DFT results

r2SCAN+U gives MgV2O2(PO4)2 in P1 an other spins edge below the valence band top of 1.33 eV and an other spins edge above the conduction band bottom of 0.83 eV.
r2SCAN+rVV10 gives C18H28CoN14O2S2 in P-1 an other spins edge below the valence band top of 0.46 eV and an other spins edge above the conduction band bottom of 1.54 eV.
r2SCAN+rVV10 predicts that KZnPuS3 in Cmcm has an other spins edge below the valence band top of 1.75 eV and an other spins edge above the conduction band bottom of 1.14 eV.
r²SCAN gives Na3ScNp2S6 in C2/m an other spins edge below the valence band top of 2.11 eV and an other spins edge above the conduction band bottom of 0.34 eV.
r2SCAN+U+rVV10 predicts that Mn5(TeO3)4Cl2 in P21/c has an other spins edge below the valence band top of 0.32 eV and an other spins edge above the conduction band bottom of 0.01 eV.
r2SCAN+U predicts that LiSrPuCl6 in P-31c has an other spins edge below the valence band top of 1.77 eV and an other spins edge above the conduction band bottom of 1.66 eV.
r2SCAN+U+rVV10 predicts that Li3MnBr6 in P21/c has an other spins edge below the valence band top of 0.15 eV and an other spins edge above the conduction band bottom of 2.77 eV.
r2SCAN+U predicts that K2AgUCl8 in P2/m has an other spins edge below the valence band top of 0.01 eV and an other spins edge above the conduction band bottom of 0.48 eV.
r2SCAN+rVV10 gives K7Fe4Te8 in Cc an other spins edge below the valence band top of 0.10 eV and an other spins edge above the conduction band bottom of 0.17 eV.
r2SCAN+U gives Li6MnV3(PO4)6 in P1 an other spins edge below the valence band top of 1.76 eV and an other spins edge above the conduction band bottom of 0.99 eV.
r2SCAN+U predicts that Ca(VO)2(PO4)2 in Fdd2 has an other spins edge below the valence band top of 1.39 eV and an other spins edge above the conduction band bottom of 0.84 eV.
r2SCAN+U predicts that Ac3MnGa2O9 in C2/m has an other spins edge below the valence band top of 1.83 eV and an other spins edge above the conduction band bottom of 1.97 eV.
r2SCAN+U predicts that SrCuNiF6 in C2 has an other spins edge below the valence band top of 0.42 eV and an other spins edge above the conduction band bottom of 2.48 eV.
r²SCAN gives Ba2Cu2US5 in C2/m an other spins edge below the valence band top of 0.53 eV and an other spins edge above the conduction band bottom of 0.33 eV.
r2SCAN+U predicts that K4NiF6 in R-3c has an other spins edge below the valence band top of 0.00 eV and an other spins edge above the conduction band bottom of 0.22 eV.
r2SCAN+U gives Na3Mg2NpO6 in C2/m an other spins edge below the valence band top of 1.36 eV and an other spins edge above the conduction band bottom of 0.53 eV.
r2SCAN+rVV10 gives Tl4Pu3TiS8 in R-3m an other spins edge below the valence band top of 0.97 eV and an other spins edge above the conduction band bottom of 0.37 eV.
r2SCAN+U gives Na2RaFeV2O8 in C2/m an other spins edge below the valence band top of 1.71 eV and an other spins edge above the conduction band bottom of 0.20 eV.
r²SCAN gives CeCoH6 in R-3m an other spins edge below the valence band top of 1.64 eV and an other spins edge above the conduction band bottom of 0.09 eV.
r2SCAN+U gives LiCuP3O9 in P-1 an other spins edge below the valence band top of 0.02 eV and an other spins edge above the conduction band bottom of 3.14 eV.
r2SCAN+U gives Mn(CO3)2 (manganese(IV) carbonate) in P21/c an other spins edge below the valence band top of 0.04 eV and an other spins edge above the conduction band bottom of 0.72 eV.
r2SCAN+U gives Sc6PuO12 in R-3 an other spins edge below the valence band top of 0.56 eV and an other spins edge above the conduction band bottom of 0.67 eV.
r2SCAN+U gives TiVO4 in Cm an other spins edge below the valence band top of 1.56 eV and an other spins edge above the conduction band bottom of 0.41 eV.
r2SCAN+U gives BaCu(SeO3)2 in Pmn21 an other spins edge below the valence band top of 0.28 eV and an other spins edge above the conduction band bottom of 2.25 eV.